[PBE] orthorhombic FeLuGe in Pnma: volume = 17.1 Å³/atom